formula & system & method & remark & result \\
\hline
amorphous In-Zn-O with In:Zn = 1:3 & Zn atom (neighbours O at 1.98, 1.99 and 2.08 Å; H at 1.58 Å; nearest metal Zn at 3.00 Å; 1.58 Å from the defect) at an O vacancy holding one H (charge -1; as H on metal; the missing O was bonded to 2 In and 2 Zn; nearest metals Zn at 2.1 Å, In at 2.2 Å, In at 2.3 Å, Zn at 2.8 Å and Zn at 3.0 Å) & DFT (r2SCAN) & such values missed their lab check; a learned potential made the glass; it may ionize in a larger cell; metals trap two of the electrons, and in HSE06 such forms are almost never as stable as charge +1 & ⁶⁷Zn quadrupolar coupling constant C_Q -24.2 MHz; asymmetry parameter of the nuclear quadrupole interaction 0.52 \\
otherwise clean (001) surface of GaAs in the β2(2×4) structure & reaction C(CH3)3* → H* + CH2C(CH3)2(g) (β-hydride elimination; the group's β H atom goes to the Ga atom that bore the alkyl) at a threefold atom at the trench's edge and the dimer atom that it bears (Ga-C(CH3)3 and bare As), 2.55 nm² cell & HSE06-D3(BJ)//r2SCAN+rVV10 & not checked against measurements & energy of reaction to the separated products 1.50 eV; ΔE(ads. products), pre-desorption reaction energy 0.97 eV; desorption energy E$_{des}$ (gaseous product) 0.54 eV \\